DFT results

When SiH$_{4}$ on Ru(10$\bar{1}$5) + 2.4 Me-amd/nm² precoverage (1.69 nm² cell, Me-amd: N,N'-dimethylacetamidinate) is calculated with RPBE//rev-vdW-DF2 (remark: the same calculation in rev-vdW-DF2 missed its lab check on clean surfaces; an adsorbed state may be short-lived; only a state on top of the layer, and a chemisorbed one may have been missed; it may split as it lands), the binding energy to the surface (negative if bound) is 0.30 eV.